DFT results

- corundum-type Ga$_2$O$_3$, +1% isotropic strain within the (0001) plane: PET-OMAD-S (machine-learned potential) E$_{strain}$ 2.602 meV per atom, direction-averaged in-plane stress σ$_{ip}$ (positive for tension) 4.259 GPa
- Ba$_4$SbNbS$_8$ (C2/m, No. 12), +1.2% uniaxial deformation along [010]: PBE (remark: doubtful: the k-mesh, or the interpolation on it, may be too coarse) mean nearest-neighbour distance 2.682 Å, shortest bond length from Ba to its first coordination sphere 3.005 Å, largest Ba–ligand distance in the first coordination shell 3.713 Å
- α-Ge$_3$N$_4$, biaxially strained by -2.4% in the (0001) plane, cell otherwise fixed: PBEsol conduction-band effective mass 0.27 m_e
- CaCd2 (I4/mmm): PBEsol a-axis lattice constant 3.620 Å, unit-cell edge length c 11.15 Å, D$_{calc}$ 6.020 g cm⁻³, mean nearest-neighbour distance 3.069 Å